[DFT (r2SCAN)] amorphous GaZnO_x (Ga/Zn = 5/1), O atom (bonded to 3 Ga; 3.77 Å from the defect) at an O vacancy holding one H (charge +1; as H on metal; the missing O was bonded to 3 Ga; nearest metals Ga at 1.9 Å, Ga at 2.0 Å, Ga at 2.3 Å, Ga at 3.4 Å and Ga at 3.4 Å) (remark: not checked against measurements; a learned potential made the glass; without the cell's charged background, about 0.2 eV higher per unit of positive charge; with the core hole its sign may differ): initial-state contribution to the O 1s binding energy shift from the average over O atoms in the defect-free film = -0.27 eV, O 1s binding energy shift in the initial-state approximation, relative to the same atom without the defect = -0.05 eV
[DFT-PBEsol] α-cristobalite SiO2(101) with 4.9 single silanols per nm², band of the rock of CH3 bonded to Si (the 3rd highest in wavenumber of 3 such; one mode per cell) at the reacting site after the step Hf-O-H* + SiMe3(NMe2) → Hf-O-SiMe3* + HNMe2 (earlier: HfCl4 binds at O-H and loses Cl as HCl, then H2O replaces the grafted group's Cl with OH, releasing HCl (three times)), 1.6 nm² cell (remark: not checked against measurements; another conformer than in r2SCAN+rVV10; a dipole slope is far from the other methods'; the product may have lower forms): IR intensity per cell from the dynamic dipole normal to the surface = 0.0 km/mol
[DFT (r2SCAN)] amorphous indium gallium zinc oxide (In:Ga:Zn = 3:1:1 in atomic ratio) with interstitial fluorine, q=-1, fluoride F with d(F–In) = 2.20, 2.25 Å and d(F–Zn) = 2.26 Å (remark: a learned potential made the glass): highest local vibrational mode frequency of the defect (harmonic, frozen host) = 350 1/cm, q_Bader of that F = -0.81 e
[harmonic transition-state theory on RPBE//rev-vdW-DF2] elementary step CH3CH2I* ⟶ C2H5* + I* on a Ru(0001) surface precovered with 4-isopropyltoluene at 0.6 nm⁻², 1.59 nm² cell, cymene: p-cymene (remark: any barrier to entering the layer is left out): log10 of the probability of reaction per impinging gas molecule at 300 °C, provided the layer does not block it = -6.1
[DFT (r2SCAN)] Pd solute at the Σ9(114)[1-10] STGB in fcc Cu, on the most open Cu site of the GB, 1 solute/1.08 nm² (remark: this method missed its lab check): solute segregation energy, referenced to a substitutional site in bulk Cu (negative values favour segregation) = -0.33 eV
[rev-vdW-DF2] (111) face of bare aluminum, ordered monolayer of the thiol C10H5F17S (R-SH → RS* + ½ H2, R = 1H,1H,2H,2H-perfluorodecyl), 2.42 molecules/nm², 1 per cell (remark: this kind of calculation missed its lab check): height of the monolayer's topmost atom above that of the uncoated surface, excluding hydrogen atoms = 10.9 Å
[r2SCAN on r2SCAN+rVV10 geometries] zinc-blende ZnS(110) at 1 ML H2S (one per top Zn), a third of it split into SH and H, adsorbed product of the step S-H* + SiH3(NiPr2) → S-SiH3* + HNiPr2, at a coverage of 0.82/nm² (remark: the surface is metastable, as it has a lower form; the product may have lower forms): adsorbate-induced vacuum level shift relative to the adsorbate-free surface = 0.00 eV
[LAK on r2SCAN geometries] amorphous InGaZnO_x (In/Ga/Zn molar ratio 1/1/2), In atom (bonded to 6 O at 2.13 to 2.42 Å), pristine, quenched model 7 (remark: such values missed their lab check, which had only other elements; a learned potential made the glass): QCC C_Q for In-115 = 148 MHz
[rev-vdW-DF2] CCHCHCC on O-precovered Rh(211) (16.9 O/nm²), supercell area of 1.07 nm² (remark: the surface itself rearranges; the layer rearranges into a higher form than its reference, and a lower one may exist; the layer has a lower arrangement that the search missed; may include a further rebuilding of the surface; the layer is metastable): net Bader charge of the adsorbate = -0.49 e, ΔΦ (after minus before adsorption) = -0.31 eV, highest harmonic wavenumber of the adsorbate = 3088 1/cm
[r2SCAN-D4//ωB97X-D3(BJ)] gaseous Cu(MeCp)2⁺, triplet, cation of: bis(methylcyclopentadienyl)copper (remark: a ground state's spin is unsure): electronic energy of the singlet state with respect to the triplet state = 0.13 eV
[hybrid DFT (HSE06)] monoclinic zirconium(IV) oxide, Os at the Zr position, charge -3, spin 1/2, about C1 symmetry, nucleus: O with 1 Os at 1.97 Å and 2 Zr at 2.00 to 2.12 Å, 1.97 Å from the atom with the most spin (remark: this charge is never the stable one): oxygen-17 hyperfine interaction tensor eigenvalue closest to zero = 6.29 MHz, intermediate-magnitude principal value of the ¹⁷O hyperfine tensor = 8.73 MHz, largest-magnitude principal value of the ¹⁷O hyperfine tensor = -22.6 MHz, core-polarization contribution to the ¹⁷O isotropic hyperfine coupling constant = 7.18 MHz
[binary-encounter-Bethe (BEB) theory on G0W0 levels//ωB97X-D3(BJ)] gaseous AlMe2(nBu), name: butyldimethylaluminium (remark: not checked against measurements): electron kinetic energy at the ionisation cross-section peak (E_peak) = 68 eV
[hybrid DFT (HSE06)] m-hafnium(IV) oxide, Sr at the Hf position neighboring C at the O position, charge -1, spin 1/2, on the O site with 3 Hf at a mean 2.08 Å, about C1 symmetry, nucleus: O with 1 C at 1.47 Å and 3 Hf at 2.19 to 2.24 Å, 1.47 Å from the atom with the most spin: isotropic hyperfine parameter a for ¹⁷O = -9.59 MHz, A_dip(¹⁷O) (A∥ = A_iso + 2A_dip) = -11.2 MHz, electric quadrupole interaction constant eQV_zz/h of O-17 = -7.06 MHz, nuclear quadrupole coupling asymmetry η = 0.42, local spin population from Voronoi analysis = 0.068 electrons, net s-electron spin within the atom's projector augmented-wave sphere = 0.001 electrons
[RPBE//rev-vdW-DF2] the reaction IrF6* → IrF5* + F* on Ir(211) precovered with 7.3 O per nm², 1.09 nm² cell (remark: the layer rearranges into a higher form than its reference, and a lower one may exist; any barrier to entering the layer is left out): transition-state energy referenced to the vapor-phase reactant = 1.05 eV
[r2SCAN+rVV10] OH-terminated α-Al2O3(0001) with 15.3 bridging OH nm⁻², band of the symmetric Si-O stretch of O bonded to C and Si (mixed with the skeletal bend at Si bonded to C and three O; the higher in wavenumber of 2 such; one mode per cell) at the reacting site after the step O-H* + SiPh(OMe)3 → O-SiPh(OMe)2* + MeOH, 1.4 nm² surface cell (remark: such values missed their lab check in r2SCAN+rVV10; the product may have lower forms): harmonic wavenumber = 742 1/cm, ν̃_harm with H replaced by ²H = 710 1/cm
[CCSD(T)//ωB97X-D3(BJ)] the gas-phase dissociative electron attachment e⁻ + ScCl3(PH3) → ScCl2(PH3)⁻ (as loosely held pieces) + Cl (remark: not checked against measurements; spin-contaminated): thermochemical reaction threshold ΔE(0 K) = 4.58 eV
[LC-ωPBE-D3(BJ)/SMD//B3LYP-D4] breaking of the Si-O bond in a cluster model of SiO2, SiF3-OSi(OH)3, by aqueous H2O2 along a pathway that preserves the latter's O-O bond, extra explicit waters: 3, etchant: 1 M, mechanism: associative (remark: this method missed its lab check): Gibbs energy of the third reaction intermediate (adduct) minus the summed Gibbs energies of the individual reactants at 25 °C = 41.9 kJ/mol, TS4 free energy referenced to the infinitely separated reactants (Si–O bond rupture and H transfer, 25 °C) = 59.0 kJ/mol, product-complex free energy at 25 °C, referenced to the free reactants = 49.9 kJ/mol
[ωB97X-D3(BJ)] the product complex of the gas-phase ligand exchange Rh(hfac)(CO)2 + SiH2I2 → RhI(CO)2 + SiH2IOC(CF3)(CHC(CF3)(O)), singlet; hfac: hexafluoroacetylacetonate: Rh–O distance (bond broken in the reaction) = 4.30 Å, rhodium-oxygen bond order from Mayer analysis for the bond that the reaction breaks = 0.00, Si–I distance (bond broken in the reaction) = 3.18 Å, silicon-iodine bond order from Mayer analysis for the bond that the reaction breaks = 0.27, Rh–I distance (bond formed in the reaction) = 2.63 Å, Mayer bond index of the Rh-I bond that the reaction creates = 0.65
[DFT (r2SCAN)] cubic BN (F-43m) with Mg at 1.56% of the B positions and a dopant density of 1.3 × 10²¹ /cm³, neutral dopants in a periodic supercell, undoped r2SCAN lattice parameters, without SOC (remark: not checked against measurements; its carriers are neither clearly free nor bound; the valence band edge is ill-defined): energy shift on doping of the lowest component of the split valence band maximum in the minority-spin channel = -0.301 eV, spectral weight of the lowest-energy component of the split valence band maximum in the minority-spin channel = 41 %, minority-spin VB edge shift (doped − undoped), second-lowest split level = 0.282 eV, spectral weight of the 2nd-lowest sublevel of the split VB edge for minority spin = 57 %
[r2SCAN ΔSCF on r2SCAN+rVV10 geometries] bare (100)-oriented germanium surface with asymmetric dimers in a primitive (2×2) pattern, surface Ge atom (bonded to 3 Ge, and to Al of the adsorbate; 0.3 Å below the adsorbate-free surface's top heavy atom) beside reacted AlEt3 (split into C4H10Al (on Ge) and C2H5 (on Ge)), at a coverage of 0.78/nm² (remark: its lab check passed, but had no case like this; a 3p hole stands in for the 3d one; other products may be lower): Ge 3d5/2 BE (vs. E_vac of the adsorbate-free surface, one-point calibration to experiment) = 33.58 eV, Ge 3d5/2 relative binding energy (substrate line set to zero) = -0.22 eV, Ge 3d5/2 XPS shift due to initial-state effects, measured from the substrate's own peak = -0.26 eV, ΔBE_final(Ge 3d5/2) vs. substrate peak = 0.04 eV
[RPBE on rescaled r2SCAN geometries] vanadium aluminium carbide (#194), O bound to the Al vacancy, O with 2 Al and 2 V neighbors, incl. Al vacancy formation, μ_O from H2O with H2 as product, μ_Al from pure Al (remark: not checked against measurements): solution energy without ZPE correction = 2.02 eV, solution energy including r2SCAN zero-point energy = 1.81 eV
[B3LYP-D4/C-PCM] TS2 structure for aqueous-phase Si–O scission of Si(OSiH3)(OH)2-OH (a molecular model of SiO2) by the H2F3⁻ anion, 3 further explicit waters, etchant at 1 mol/L, associative path; at this point: Si-O breaks: length of the Si–O bond to the leaving group = 2.259 Å, magnitude of the imaginary wavenumber = 144 1/cm
[r2SCAN+rVV10 with HSE06 band edges] rock-salt lead monoselenide, C interstitial, atoms exchanged with reservoirs of the pure elements (remark: a lower state may be missing; not checked against measurements): formation energy (EF = Eg/2) = 4.77 eV, stable charge state q at midgap EF = 0.00 e
[DD-PBE0 on HSE06 geometries] cubic yttrium sesquioxide (#206), H interstitial neighboring N at the O position, charge -1, spin 1/2, about C1 symmetry, nucleus: Y with 6 O at 2.24 to 2.39 Å, 3.78 Å from the atom with the most spin (remark: this charge is never the stable one): local spin population from Voronoi analysis = 0.142 electrons